{"formula": "SiO2(101) (α-cristobalite, single SiOH: 4.9 nm⁻²)", "case": "C atom (in C3H8Si; bonded to 3 H and Si; one of 2 alike) of the adsorbed product of the step O-SiMe3* + H → O-SiMe2(CH2)* + H2 (earlier: SiMe3(NMe2) binds at O-H and loses NMe2 as HNMe2), coverage 0.61 per nm²", "xc": "PBEsol ΔSCF on r2SCAN+rVV10 geometries", "remark": "not checked against measurements; the product may have lower forms", "C 1s BE shift referenced to C attached to 3 H and one Si in TMSDMA vapor [eV]": 0.02}